Simulation summary

compound; case; theory; remark; interatomic distance between Nb and the closest of the germanium atoms neighboring it or its unrelaxed position [Å]; Nb–Ge distance for the 2nd to 3rd nearest Ge atoms among the neighbors of Nb and of its initial site [Å]; interatomic distance between Nb and the 4th through 6th closest of the germanium atoms adjacent to it or to its unrelaxed position [Å]; interatomic distance between Nb and the 7th through 8th closest of the germanium atoms adjacent to it or to its unrelaxed position [Å]; interatomic distance between Nb and the 9th nearest of the germanium atoms neighboring it or its starting position [Å]; interatomic distance between Nb and the 10th nearest of the germanium atoms neighboring it or its starting position [Å]
Ge-I; substitutional Nb dopant (Nb(Ge)), net charge +1, off-centre Nb in the optimised geometry, akin to an interstitial with an adjacent vacancy; DFT-HSE06; rough, as its electronic state depends on the k-points; 2.54; 2.62; 2.65; 3.03; 3.04; 4.46